DFT results

crystal; space group; system; theory; remark; result
Au6 B1 Sn2; Fm-3m, no. 225; -; HSE12; -; electronic density of states near the Fermi level (within about 0.2 eV) 0.262 states/eV per atom
Be2 Hg4 Se5 Te1; Cm, no. 8; -; DFT (PBEsol); -; lowest ω_opt(Γ) (< 0 if imaginary) 25.75 cm⁻¹
In1 Na3 P2; Ibam, no. 72; -; DFT (PBEsol); without LO-TO splitting; maximum zone-center phonon frequency (no LO-TO splitting) 286 cm⁻¹
La2Ag3AuSi4; C222; at 4.5 GPa; PET-MAD-S 1.6 (machine-learned potential); -; lowest ω_opt(Γ) (< 0 if imaginary) 74.98 cm⁻¹